Calculated properties

When NiAs-type CoSb in P63/mmc is calculated with DFT (r2SCAN), the shear elastic modulus is 76 GPa and the E-modulus is 185 GPa.
When rutile CrO2 in P42/mnm is calculated with DFT (r2SCAN), the shear elastic modulus is 125 GPa and the E-modulus is 321 GPa.
When Cu8Cr4Ge7O24 in P2/m, #10 is calculated with r²SCAN+U, the shear elastic modulus is 48 GPa and the E-modulus is 128 GPa.
We ran DFT (r2SCAN) on Pt2SiAs in P2_1/m, #11 and found that its shear elastic modulus is 48 GPa and its E-modulus is 129 GPa.
When spinel CdCr2O4 in Fd-3m is calculated with r²SCAN+U, the shear elastic modulus is 60 GPa and the E-modulus is 161 GPa.
When CsAgBr2 in Cmcm, #63 is calculated with DFT (r2SCAN), the shear elastic modulus is 7 GPa and the E-modulus is 19 GPa.
When RuReO6 in R-3 is calculated with DFT (r2SCAN), the shear elastic modulus is 85 GPa and the E-modulus is 155 GPa.
We ran DFT (r2SCAN) on Mn2FeIr in P3_121, #152 and found that its shear elastic modulus is 74 GPa and its E-modulus is 191 GPa.
When ZnCoFe2V2O10 in Pmn2_1, #31 is calculated with r²SCAN+U, the shear elastic modulus is 41 GPa and the E-modulus is 111 GPa.
We ran DFT (r2SCAN) on Ag5Fe3F14 in R-3m, #166 and found that its shear elastic modulus is 23 GPa and its E-modulus is 61 GPa.
We ran DFT (r2SCAN) on CsRb2In6 in Imma, #74 and found that its shear elastic modulus is 10 GPa and its E-modulus is 26 GPa.
When RbFeSiO4 in P31c is calculated with r²SCAN+U, the shear elastic modulus is 27 GPa and the E-modulus is 69 GPa.
We ran r²SCAN+rVV10 on In2GaTe4Br in C2 and found that its shear elastic modulus is 11 GPa and its E-modulus is 27 GPa.
When Ag2TaSbO6 in R-3, #148 is calculated with DFT (r2SCAN), the shear elastic modulus is 86 GPa and the E-modulus is 224 GPa.
We ran DFT (r2SCAN) on ScMnSi2 in Pmmn, #59 and found that its shear elastic modulus is 55 GPa and its E-modulus is 141 GPa.
We ran r²SCAN+U on Fe2TiO5 in C2/c and found that its shear elastic modulus is 89 GPa and its E-modulus is 233 GPa.
When Fe20Be20AlSi19 in P4 is calculated with DFT (r2SCAN), the shear elastic modulus is 170 GPa and the E-modulus is 403 GPa.
We ran DFT (r2SCAN) on WMo6Re2C9 in P321 and found that its shear elastic modulus is 287.3 GPa and its E-modulus is 692 GPa.
We ran DFT (r2SCAN) on Mo3Mn2Ru4Zn2Al in I4/mmm, #139 and found that its shear elastic modulus is 90 GPa and its E-modulus is 233 GPa.
We ran DFT (r2SCAN) on NbMn3Al8 in Pmmm, #47 and found that its shear elastic modulus is 68 GPa and its E-modulus is 167 GPa.
We ran DFT (r2SCAN) on Fe4CoNiPd2Al8 in I4/mmm, #139 and found that its shear elastic modulus is 92 GPa and its E-modulus is 228 GPa.
We ran r²SCAN+U on LiNiO2 in C2/m and found that its shear elastic modulus is 92 GPa and its E-modulus is 231 GPa.
We ran DFT (r2SCAN) on Zr9B10N4 in P-6m2 and found that its shear elastic modulus is 206.9 GPa and its E-modulus is 486 GPa.
When KCaFeRu3P4 in Pmm2, #25 is calculated with DFT (r2SCAN), the shear elastic modulus is 47 GPa and the E-modulus is 117 GPa.